Calculated properties

compound & symmetry & method & lattice parameter a [Å] & lattice parameter c [Å] \\
\hline
ErZr$_{2}$NbNi$_{8}$ & R3m & PBE & 4.927 & 24.05 \\